When In2AlAs2Sb (Imm2) (-1% uniaxial strain along [001]) is calculated with PBE0@PBE, the theoretical energy gap is 1.4 eV.

We ran PBE0 on tetragonal HgF₂ (P4₂/mnm) and found that its theoretical energy gap is 3.7 eV.